Calculated properties

r2SCAN gives YSbO$_{4}$ [P2/c, #13] a bulk modulus B of 121 GPa.

When CoO (halite, Fm-3m) is measured, the bulk modulus is 191 GPa (298 K, isothermal). r²SCAN+U predicts that CoO [P63/mmc] has a bulk modulus B of 188 GPa.